- Pca21-phase Hf0.5Zr0.5O2 doped with 6.25% Gd and 6.25% Sc (cation-site basis) and containing 3.12% compensating O vacancies (O-site basis), zero stress, one Hf14Zr14Gd2Sc2O62 special quasirandom structure (SQS): HSE06 (remark: not checked against measurements; the polar phase is strongly distorted) mean optical permittivity 4.45
- HF-assisted Si-O hydrolysis step in aqueous etching of SiO2 (modeled by the Si(OH)F2-OSiH3 cluster), 3 additional explicit waters, etchant concentration 1 mol/L, associative mechanism, alternative to the lowest-energy path located: r2SCAN-D4/SMD//B3LYP-D4 (remark: this method missed its lab check) Gibbs energy barrier at 25 °C (largest rise from the reactants or any minimum reached first) 48.7 kJ/mol
- amorphous phase of In-Ga-Zn-O with 3:2:1 cation stoichiometry, In atom (with a share of the trapped electrons; neighbours O at 2.20, 2.22, 2.23, 2.41 and 2.61 Å; nearest metal Ga at 2.82 Å; 6.3 Å from the defect) at an O vacancy holding one H (charge -1; as H on metal; the missing O was bonded to 3 In and 1 Ga; nearest metals Ga at 2.0 Å, In at 2.3 Å, In at 2.3 Å, In at 2.8 Å and Zn at 3.5 Å): LAK ΔSCF on r2SCAN geometries (remark: not checked against measurements; a learned potential made the glass; it may ionize in a larger cell; metals trap two of the electrons, and in HSE06 such forms are almost never as stable as charge +1; includes a lasting rearrangement of the glass; without the cell's charged background, about 0.2 eV higher per unit of positive charge) core-level In 3d binding-energy shift (relative to its element's mean in the defect-free film) -0.84 eV
- Cu2O(100) with 5.6 bridging OH per nm² (a model of copper's native oxide), reaction O-H* + Mo(NtBu)2(NMe2)2 → O-Mo(NtBu)2(NMe2)* + HNMe2 (Mo(NtBu)2(NMe2)2 = bis(tert-butylimido)bis(dimethylamido)molybdenum), 1.43 nm² cell: r2SCAN+rVV10 length of the new Mo-O bond in the product 1.91 Å
- ScAl (Pm-3m), randomly placed Al vacancies, 6.1 per 100 lattice sites, or 12% of the Al sites: PBEsol root-mean-square displacement of the atoms from their lattice sites 0.13 Å, largest principal strain against the perfect crystal at equal volume (in any cell, uncertain by up to 2 points) 1.2 %
- hydroxylated monoclinic HfO2(-111), with 2.3 terminal OH and 2.3 bridging OH per nm², band of the Hf-O stretch of OH bonded to two Hf (mixed with the skeletal bend at Hf bonded to three Cl and three O; one mode per cell) at the reacting site after the step O-H* + HfCl4 → O-HfCl3* + HCl, 1.3 nm² cell: PBEsol (remark: not checked against measurements; the product may have lower forms; less sure, as it couples to atoms that were held; rough, from few k-points) infrared intensity (per cell, summed over both in-plane directions) 97 km/mol
- CH3C(ads) → CH2C(ads) + H(ads) on the Mo(111) surface: harmonic transition-state theory on RPBE//rev-vdW-DF2 log10 of the forward rate constant in s⁻¹ (200 °C) 9.8, log10 of the forward rate constant in s⁻¹ (300 °C) 10.4, log10 of the forward rate constant in s⁻¹ (400 °C) 10.7, log10 of the backward rate constant in s⁻¹ (300 °C, per site at unit coverages) 6.7
- gaseous Mo(NtBu)(NH2), name: amido(tert-butylimido)molybdenum: PBE0-D3(BJ)//ωB97X-D3(BJ) (remark: not checked against measurements) vertical ionization energy 7.28 eV, adiabatic ionization energy 6.52 eV, vertical electron affinity 0.51 eV, adiabatic electron affinity 0.59 eV, anion vertical detachment energy 0.59 eV
- the reaction Al(CH3CH(CH2)CH3)2* + CuCl* → Al(CH3CH(CH2)CH3)2Cl* + Cu* on Al-terminated θ-CuAl2(001): optB88-vdW//rev-vdW-DF2 (remark: this method puts whole depositions too far uphill; the surface itself rearranges) reaction energy (each species adsorbed separately) -0.29 eV
- V_O in amorphous In-Ga-Zn-O (In:Ga:Zn = 1:3:6 at. ratio): r²SCAN (remark: a learned potential made the glass; not checked against measurements) standard deviation over samples of the long-range migration barrier from the deepest site (charge +2) 0.30 eV
- H-terminated Si(001)-(2×1), reaction GeCl2(g) + H* → GeHCl2* (insertion in a surface bond) at a surface Ge atom next to Ge, 2.36 nm² surface cell: HSE06-D3(BJ)//r2SCAN+rVV10 (remark: its k-points omit Γ, so the gap may be too wide) computed gap of the thin slab with its surface states (before the step) 2.42 eV, highest occupied level of the slab (before the step, relative to vacuum) -5.61 eV, lowest unoccupied level of the slab (before the step, relative to vacuum) -3.19 eV, computed gap of the thin slab with its surface states (at the transition state) 1.88 eV, computed gap of the thin slab with its surface states (with the products adsorbed) 2.42 eV
- asymmetric (0 1 -3)/(0 2 -1) GB (θ = 44°) in NiSi with the MnP structure: RPBE (remark: not checked against measurements) grain boundary energy 0.81 J/m²
- PO2⁺ + OH⁻ channel in the electron-impact ion-pair dissociation of gas-phase PO2(OH): PBE0-D3(BJ)//ωB97X-D3(BJ) (remark: not checked against measurements) thermochemical threshold energy at 0 K 13.77 eV
- B–O bond cleavage in B(OH)2-OSi(OH)3 (a borosilicate glass cluster model) by H2SO4 in aqueous solution, associative mechanism, 3 additional explicit waters, preformed etchant complex at 1 mol/L: ωB97M-V/SMD//B3LYP-D4 (remark: this method missed its lab check) electronic energy of the reactant complex relative to the separated reactants -53.6 kJ/mol, electronic energy of the first transition state relative to the separated reactants (B-O forms and 2 H transfers) -13.1 kJ/mol, electronic energy of the first intermediate relative to the separated reactants (adduct) -40.5 kJ/mol, electronic energy of the second transition state relative to the separated reactants (2 H transfers) -13.7 kJ/mol, electronic energy of the second intermediate relative to the separated reactants (adduct) -13.2 kJ/mol, electronic energy of the third transition state relative to the separated reactants (B-O breaks) -13.9 kJ/mol
- P substituting for Si at the (112)[1-10] symmetric tilt grain boundary in C11b WSi2, one solute atom per 0.82 nm²: PBEsol (remark: not checked against measurements) Rice-Wang change in the work of separation per solute atom (negative if embrittling) (solute at its most stable site on either fracture surface) -0.38 eV
- reconstructed clean β-Si3N4(0001) surface after replacement of 2.7 N atoms per nm² with 3 Cl each, reaction N(surface) + 3 HCl(g) → 3 Cl(surface) + NH3(g), surface unit cell of 1.50 nm²: RPBE//r2SCAN+rVV10 (remark: not checked against measurements; a rebuilt layer, which a real surface needn't reach; its edge-sharing tetrahedra may be unusually reactive) mean reaction energy (from zero up to this coverage) -4.07 eV, mean reaction energy (from 2.0 per nm² up to this coverage) 2.25 eV